crystal; system; functional; remark; result
gaseous AuH; name: gold monohydride; binary-encounter-Bethe (BEB) theory on Hartree-Fock orbitals with an ωB97M-V threshold; "not checked against measurements; Hartree-Fock's electronic state may differ from DFT's"; "peak total electron-impact ionization cross section 6.37 Å²; electron energy at the peak of the ionization cross section 74 eV"
gaseous IrCp(C2H4)2; name: (cyclopentadienyl)bis(ethylene)iridium; binary-encounter-Bethe (BEB) theory on Hartree-Fock orbitals with an ωB97M-V threshold; "not checked against measurements; Hartree-Fock's electronic state may differ from DFT's"; "peak total electron-impact ionization cross section 27.4 Å²; electron energy at the peak of the ionization cross section 74 eV"
gaseous Co(SiCl3); name: (trichlorosilyl)cobalt; binary-encounter-Bethe (BEB) theory on Hartree-Fock orbitals with an ωB97M-V threshold; "not checked against measurements; Hartree-Fock's electronic state may differ from DFT's"; "peak total electron-impact ionization cross section 15.7 Å²; electron energy at the peak of the ionization cross section 72 eV"
gaseous BFCl; name: chlorofluoroboron; binary-encounter-Bethe (BEB) theory on Hartree-Fock orbitals with an ωB97M-V threshold; not checked against measurements; "peak total electron-impact ionization cross section 5.54 Å²; electron energy at the peak of the ionization cross section 82 eV"
gaseous Mo(MeCp)(CO); name: carbonyl(methylcyclopentadienyl)molybdenum; binary-encounter-Bethe (BEB) theory on Hartree-Fock orbitals with an ωB97M-V threshold; "not checked against measurements; Hartree-Fock's electronic state may differ from DFT's; a ground state's spin is unsure"; "peak total electron-impact ionization cross section 22.0 Å²; electron energy at the peak of the ionization cross section 74 eV"
gaseous AsCl2(NCO); name: dichloro(isocyanato)arsine; binary-encounter-Bethe (BEB) theory on Hartree-Fock orbitals with an ωB97M-V threshold; not checked against measurements; "peak total electron-impact ionization cross section 12.8 Å²; electron energy at the peak of the ionization cross section 78 eV"
gaseous CH2NHMe; name: methylaminomethyl radical; binary-encounter-Bethe (BEB) theory on Hartree-Fock orbitals with an ωB97M-V threshold; -; peak total electron-impact ionization cross section 8.03 Å²
gaseous BFBr2; name: dibromofluoroborane; binary-encounter-Bethe (BEB) theory on Hartree-Fock orbitals with an ωB97M-V threshold; not checked against measurements; "peak total electron-impact ionization cross section 9.65 Å²; electron energy at the peak of the ionization cross section 72 eV"
gaseous GaCl2(OtBu); name: (tert-butoxo)dichlorogallium; binary-encounter-Bethe (BEB) theory on Hartree-Fock orbitals with an ωB97M-V threshold; not checked against measurements; "peak total electron-impact ionization cross section 20.1 Å²; electron energy at the peak of the ionization cross section 78 eV"
gaseous As(O)H; name: hydridooxoarsenic; binary-encounter-Bethe (BEB) theory on Hartree-Fock orbitals with an ωB97M-V threshold; not checked against measurements; "peak total electron-impact ionization cross section 5.34 Å²; electron energy at the peak of the ionization cross section 74 eV"
gaseous Si(NCO)3; name: tris(isocyanato)silicon; binary-encounter-Bethe (BEB) theory on Hartree-Fock orbitals with an ωB97M-V threshold; not checked against measurements; "peak total electron-impact ionization cross section 13.9 Å²; electron energy at the peak of the ionization cross section 93 eV"
gaseous La(iPrCp)3; name: tris(isopropylcyclopentadienyl)lanthanum; binary-encounter-Bethe (BEB) theory on Hartree-Fock orbitals with an ωB97M-V threshold; "not checked against measurements; its ionization threshold is unsure; Hartree-Fock's electronic state may differ from DFT's"; "peak total electron-impact ionization cross section 60.3 Å²; electron energy at the peak of the ionization cross section 74 eV"
gaseous CO(OH)2; name: carbonic acid; binary-encounter-Bethe (BEB) theory on Hartree-Fock orbitals with an ωB97M-V threshold; -; peak total electron-impact ionization cross section 6.03 Å²
gaseous TaCl5(AsH3); name: (arsine)pentachlorotantalum; binary-encounter-Bethe (BEB) theory on Hartree-Fock orbitals with an ωB97M-V threshold; "not checked against measurements; Hartree-Fock's electronic state may differ from DFT's"; "peak total electron-impact ionization cross section 23.2 Å²; electron energy at the peak of the ionization cross section 70 eV"
gaseous In(OH)3; name: trihydroxoindium; binary-encounter-Bethe (BEB) theory on Hartree-Fock orbitals with an ωB97M-V threshold; not checked against measurements; "peak total electron-impact ionization cross section 9.58 Å²; electron energy at the peak of the ionization cross section 94 eV"
gaseous HfCp(NMe2)3; name: (cyclopentadienyl)tris(dimethylamido)hafnium; binary-encounter-Bethe (BEB) theory on Hartree-Fock orbitals with an ωB97M-V threshold; "not checked against measurements; Hartree-Fock's electronic state may differ from DFT's"; "peak total electron-impact ionization cross section 38.2 Å²; electron energy at the peak of the ionization cross section 75 eV"
gaseous CoS; name: cobalt monosulfide; binary-encounter-Bethe (BEB) theory on Hartree-Fock orbitals with an ωB97M-V threshold; "not checked against measurements; Hartree-Fock's electronic state may differ from DFT's"; "peak total electron-impact ionization cross section 6.76 Å²; electron energy at the peak of the ionization cross section 64 eV"
gaseous BF3; name: boron trifluoride; binary-encounter-Bethe (BEB) theory on Hartree-Fock orbitals with an ωB97M-V threshold; "not checked against measurements; its ionization threshold is unsure"; "peak total electron-impact ionization cross section 4.17 Å²; electron energy at the peak of the ionization cross section 126 eV"
gaseous ScMe; name: methylscandium; binary-encounter-Bethe (BEB) theory on Hartree-Fock orbitals with an ωB97M-V threshold; "not checked against measurements; its ionization threshold is unsure; Hartree-Fock's electronic state may differ from DFT's; spin-contaminated"; "peak total electron-impact ionization cross section 8.31 Å²; electron energy at the peak of the ionization cross section 56 eV"
gaseous CF3CH2OH; name: 2,2,2-trifluoroethanol; binary-encounter-Bethe (BEB) theory on Hartree-Fock orbitals with an ωB97M-V threshold; -; peak total electron-impact ionization cross section 8.03 Å²
gaseous BCl3(NHMe2); name: trichloro(dimethylamine)boron; binary-encounter-Bethe (BEB) theory on Hartree-Fock orbitals with an ωB97M-V threshold; not checked against measurements; "peak total electron-impact ionization cross section 18.6 Å²; electron energy at the peak of the ionization cross section 74 eV"
gaseous SFBr; name: bromofluorosulfur; binary-encounter-Bethe (BEB) theory on Hartree-Fock orbitals with an ωB97M-V threshold; not checked against measurements; "peak total electron-impact ionization cross section 7.78 Å²; electron energy at the peak of the ionization cross section 74 eV"
gaseous Mo(NtBu)2F2; name: bis(tert-butylimido)difluoromolybdenum; binary-encounter-Bethe (BEB) theory on Hartree-Fock orbitals with an ωB97M-V threshold; "not checked against measurements; Hartree-Fock's electronic state may differ from DFT's"; "peak total electron-impact ionization cross section 28.8 Å²; electron energy at the peak of the ionization cross section 84 eV"
gaseous Rh(PF3)4; name: tetrakis(trifluorophosphine)rhodium; binary-encounter-Bethe (BEB) theory on Hartree-Fock orbitals with an ωB97M-V threshold; "not checked against measurements; Hartree-Fock's electronic state may differ from DFT's"; "peak total electron-impact ionization cross section 23.6 Å²; electron energy at the peak of the ionization cross section 113 eV"